Computed values

We ran r2SCAN+U on K2SrCu(NO2)6 (space group Fmmm) and found that its n(O 2p) per atom summed over filled states is 4.4 and its centroid of the occupied O 2p PDOS (E_VBM = 0) is -4.59 eV. We ran r2SCAN on monoclinic Rb2BaThO4 (space group P2/m) and found that its V/N is 20.8 Å³/atom.